Calculated properties

We ran r2SCAN+rVV10 on CuAsO4 in C2/m and found that its electron affinity EEA of the free-standing monolayer is 7.39 eV, its geometric thickness of one layer (without vdW radii) is 2.27 Å, its bulk layer spacing d is 3.91 Å and its closest atomic contact between neighboring layers is 2.86 Å. We ran r2SCAN with HSE06 band edges on Si at the P position (SiP) in beryllium diphosphide in C2/c (site 4e at 0 0.56 0.25) and found that its number of unpaired electrons in the 0 charge state is 1 and its number of unpaired electrons in the -1 charge state is 0.00. When the (110) facet of AlCuTeO6 in P42nm (outermost layer 3 O, subsurface Cu2Al2Te2O6, from the bulk band edges) is calculated with r2SCAN, the conduction band minimum below the vacuum level is 6.77 eV. We ran r2SCAN on the (10-1) facet of WCaSr2O6 in P21/c (outermost layer O, subsurface O) and found that its height of occupied surface states above the valence-band maximum (VBM) is 0.43 eV and its isotropic part of the surface stress tensor (positive for tension) is 0.4 N/m. We ran r2SCAN+U on the (011) facet of Co2TeO3F2 in Pnma (outermost layer O, subsurface Te) and found that its isotropic part of the surface stress tensor (positive for tension) is 1.0 N/m. When an isolated Zn solute atom in L12 Pt3Ni is calculated with r2SCAN (remark: it replaces Ni), the solution energy at the solubility limit is 0.03 eV and the volume change of the host lattice is 1.9 Å³ per solute atom. When an isolated Bi solute atom in niobium monophosphide in I41md is calculated with r2SCAN (remark: it replaces P), the solution energy at the solubility limit is 2.39 eV and the volume change of the host lattice is 13.5 Å³ per solute atom. We ran HSE06 on the Sr–Ti complex (SrHf–TiHf) in hafnium zirconate in Pc (an ordered alloy) (remark: the host may rearrange around Sr_Hf–Ti_Hf(+1); a lower state of Sr_Hf–Ti_Hf(+1) may be missing; the host may rearrange around Sr_Hf–Ti_Hf(0)) and found that its charge-state transition level (+1/0) referenced to the VBM is 0.67 eV and its charge-state transition level (+1/0) under the CBM is 4.91 eV. We ran r2SCAN+rVV10 with HSE06 band edges on Sn at the In position (SnIn) in AlIn2Sb3 in I-4m2 (in the growth that favours it most) and found that its formation energy in the +1 charge state with the Fermi level at the valence band maximum is -0.19 eV, its formation energy in the 0 charge state with the Fermi level at the valence band maximum is 0.74 eV and its formation energy in the -1 charge state with the Fermi level at the valence band maximum is 1.89 eV. When Sn at the Ga position (SnGa) in GaMgF5 in C2221 is calculated with r2SCAN with HSE06 band edges, the charge-state transition level (+1/0) referenced to the VBM is 6.13 eV, the charge-state transition level (+1/0) under the CBM is 2.21 eV, the charge-state transition level (0/-1) referenced to the VBM is 6.34 eV and the charge-state transition level (0/-1) under the CBM is 2.00 eV. We ran r2SCAN with HSE06 band edges on interstitial F in La(CN2)F in Cmcm and found that its charge-state transition level (0/-1) referenced to the VBM is 0.28 eV and its charge-state transition level (0/-1) under the CBM is 3.67 eV. When the (110) facet of AlGaZnTe4 in I-4 (outermost layer half a plane of GaTe2, subsurface Te, from the bulk band edges) is calculated with HSE06, the conduction band minimum below the vacuum level is 4.15 eV.